Simulation summary

crystal	symmetry	system	method	result
Ti	P63/mmc	V on Ti's site at the prismatic ⟨a⟩ edge dislocation, Burgers vector 1/3⟨11-20⟩, line along [0001], glide plane (1-100), one defect per 9.2 Å of line	GGA-PBEsol	distance from V to its nearest atom (in the bulk) 2.8 Å; Löwdin charge of V (in the bulk) 0.13 e
Mo	Im-3m, #229	V on Mo's site at the 1/2⟨111⟩ screw dislocation, 1/2⟨111⟩ dislocation, line along ⟨111⟩, one defect every 8.1 Å along the dislocation	GGA-PBEsol	distance from V to its nearest atom (in the bulk) 2.69 Å; Löwdin charge of V (in the bulk) 0.31 e
Ir	Fm-3m	V on Ir's site at the 1/2⟨110⟩ edge dislocation, Burgers vector 1/2⟨110⟩, line along ⟨112⟩, glide plane (111), one defect per 9.4 Å of line	GGA-PBEsol	distance from V to its nearest atom (at the core) 2.56 Å; Löwdin charge of V (at the core) 0.28 e; distance of its best site from the core's centre 3.2 Å; excess Voronoi volume of its best site in the clean core -2.9 %
Al	Fm-3m, #225	V on Al's site at the 1/2⟨110⟩ edge dislocation, dislocation with b = 1/2⟨110⟩ lying along ⟨112⟩ in the (111) slip plane, defect–image distance 9.8 Å along the line	GGA-PBEsol	distance from V to its nearest atom (at the core) 2.67 Å; Löwdin charge of V (at the core) 0.46 e; distance of its best site from the core's centre 4.7 Å; excess Voronoi volume of its best site in the clean core -2.4 %